Calculated properties

| formula | system | method | density of states within about 0.2 eV of the Fermi level [states/eV per atom] |
|---|---|---|---|
| HfTi2Se | (110) film, about 10 Å thick (on the ordered crystal's own axes) | HSE06 | 0.417 |